A surface F atom (bonded to 2 Hf; 3.1 Å below the adsorbate-free surface's top heavy atom) beside intact adsorbed AlCl3 on fluorinated monoclinic HfO2(-111), with 18.3 F per nm² (coverage 0.76 per nm²) was studied in r2SCAN on r2SCAN+rVV10 geometries (remark: the surface is metastable, as it has a lower form; a bond of the surface opens), where its Bader charge of F (ground state) equals -0.76 e and its Bader charge of F (with the core hole, counting its charge) equals -0.03 e.